compound & case & theory & remark & result \\
\hline
α-cristobalite SiO2(101) with 4.9 single silanols per nm², after adding 2.5 HF per nm² & one impact of a neutral 50 eV Ar atom, incident along the normal, on a line that passes 1.30 Å from O 1.1 Å below the top and 0.26 Å from Si 2.1 Å below the top, slab at 0 K, depths below the host's highest atom, negative above it & r2SCAN molecular dynamics & one trajectory, not a mean & potential energy change at 0.8 fs 0.00 eV; potential energy change at 5 fs 0.04 eV; potential energy change at 9.2 fs 0.18 eV; potential energy change at 13.4 fs 0.43 eV; potential energy change at 17.6 fs 1.02 eV; potential energy change at 21.8 fs 4.26 eV \\
fluorinated monoclinic HfO2(001), with 7.6 bridging F per nm² & recoil ejection of HfF2 from the surface, kick along the outward normal to the group HfF2 as a whole with ligands that it shared with its neighbours, which has 4 Hf-O and 2 F-Hf bonds to the surface and whose Hf lies 1.13 Å below the highest atom, 1.06 nm² cell at 0 K, one trajectory after a recoil of 15.49 eV & r2SCAN molecular dynamics & may be off, as the trajectory didn't conserve energy well & potential energy change at 15.17 fs 2.05 eV; potential energy change at 31.34 fs 4.26 eV; potential energy change at 49.08 fs 6.51 eV; potential energy change at 70.08 fs 8.88 eV; potential energy change at 94.08 fs 10.15 eV; potential energy change at 127.39 fs 10.55 eV \\
clean W(110) & one impact of a neutral 50 eV Ar atom, impact at 75° to the surface normal on a slab at 0 K, incoming line at perpendicular distances of 1.83 and 1.43 Å from two uppermost W atoms, depth positive below the highest host atom and negative above & r2SCAN molecular dynamics & one trajectory, not a mean & potential energy change at 25.9 fs 0.02 eV; potential energy change at 30.1 fs 0.11 eV; potential energy change at 63.9 fs 2.41 eV; potential energy change at 78.6 fs 3.70 eV; potential energy change at 89.9 fs 1.98 eV; potential energy change at 119.6 fs 0.49 eV \\